Calculated properties

Calculations on the reaction of adsorbed RhCl(PF3)2 with adsorbed B to give adsorbed Rh(PF3)2 and adsorbed BCl on Rh(111) pre-covered with 23.5 B atoms per nm² (supercell area of 1.57 nm²) with r2SCAN+rVV10//rev-vdW-DF2 (remark: the same calculation in rev-vdW-DF2 missed its lab check on clean surfaces' barriers; the layer has a lower arrangement that the search missed; the barrier may be far too high, as the path may not begin at the reactant's lowest pose; the surface itself rearranges; the layer rearranges into a higher form than its reference, and a lower one may exist; the search may have missed a lower arrangement of the layer; the slab's lower magnetic state isn't used; the clean surface's value is doubtful; the clean surface's cell may differ in width) yield a TS energy shift, covered minus clean surface, gas-referenced of 0.14 eV.

Calculations on H abstraction from H2O* to give OH* and H* on Mo(321) bearing 1.2 PhEt per nm² (1.67 nm² cell, PhEt: ethylbenzene) with RPBE//rev-vdW-DF2 (remark: the clean surface's cell may differ in width) yield a TS energy shift, covered minus clean surface, gas-referenced of 0.24 eV.

With RPBE//rev-vdW-DF2, we obtain for CH3CH2OH(ads) → CH3CH2O(ads) + H(ads) on MeCp-covered Ru(0001) (1.9 MeCp/nm²) (supercell area of 1.59 nm²) (remark: the clean surface's cell may differ in width) a TS energy shift, covered minus clean surface, gas-referenced of 0.04 eV.

With rev-vdW-DF2, we obtain for CH3CH(CH3)OH(ads) → CH3CH(CH3)O(ads) + H(ads) on MeCp-covered Ir(111) (1.9 MeCp/nm²) (supercell area of 1.61 nm²) (remark: this method missed its lab check on clean surfaces' barriers; it binds differently on the clean surface; the clean surface's cell may differ in width) a TS energy shift, covered minus clean surface, gas-referenced of 0.10 eV.